First-principles data

An S atom (in a molecule with no bond to the surface; bonded to 3 O and C; accepting an H bond from O) of intact adsorbed MeSO3H on Si(100)-(2×1), with one OH and one H on each dimer, and every OH on the same side of the row (coverage 0.85 per nm²) was studied in PBEsol ΔSCF on r²SCAN+rVV10 geometries (remark: not checked against measurements; the surface is metastable, as it has a lower form; at best metastable, as a reacted form is lower), where its ΔBE(S 2p3/2) vs. S bonded to 3 O and C in CH3SO3H(g) equals -1.38 eV.